1. C18H10F3NO6S4 (space group P-1), at 1 GPa: r2SCAN+D3(BJ) (remark: doubtful: the cell isn't fully relaxed; without LO-TO splitting) ω$_{max}$(Γ) 3226 cm^-1
2. In2Al3P4Sb (space group Imm2): PET-OMat-S (machine-learned potential) (remark: without LO-TO splitting) ω$_{max}$(Γ) 423 cm^-1
3. CoPtGeSi$_3$ (space group R3m): MACE-MPA-0 (machine-learned potential) (remark: without LO-TO splitting) ω$_{max}$(Γ) 359 cm^-1
4. Ta$_4$Nb$_3$ (space group P6/mmm): DFT (PBEsol) (remark: without LO-TO splitting) ω$_{max}$(Γ) 326 cm^-1